Within r2SCAN+rVV10, an N atom (in C8H24N4Ta; bonded to 2 C and Ta; one of 4 alike) of the adsorbed product of the step O-H* + Ta(NMe2)5 → O-Ta(NMe2)4* + HNMe2 on hydroxylated wurtzite ZnO(10-10), with 3.0 terminal OH, 3.0 bridging OH and 3.0 H2O per nm² (coverage 0.75 per nm²) (remark: the product may have lower forms) is found to have a shortest bond length N-C of 1.44 Å, a longest bond length N-C of 1.45 Å, a bond length N-Ta of 2.03 Å and a height above the adsorbate-free surface's top heavy atom of 2.4 Å. An N atom (bonded to 2 C and Hf; one of 2 alike) of intact adsorbed HfCp(NMe2)3 on hydroxyl-covered monoclinic HfO2(001) with a bridging OH density of 7.6 × 10¹⁴ cm⁻² (coverage 0.95 per nm²) was studied in r2SCAN+rVV10 (remark: partly dissociated, with a bond stretched by over 18%; at best metastable, as a reacted form is lower), where its shortest bond length N-C equals 1.44 Å, its longest bond length N-C equals 1.46 Å, its bond length N-Hf equals 2.05 Å and its height above the adsorbate-free surface's top heavy atom equals 3.2 Å. An N atom (bonded to 2 C and Zr, and to Si of the surface; one of 3 alike) of intact adsorbed ZrCp(NMe2)3 on bare (0001) face of beta-Si3N4 (coverage 0.67 per nm²) was studied in r2SCAN+rVV10 (remark: the surface is metastable, as it has a lower form; partly dissociated, with a bond stretched by over 18%), where its shortest bond length N-C equals 1.48 Å, its longest bond length N-C equals 1.49 Å, its bond length N-Zr equals 2.40 Å, its bond length N-Si (to the surface) equals 1.80 Å and its height above the adsorbate-free surface's top heavy atom equals 1.4 Å.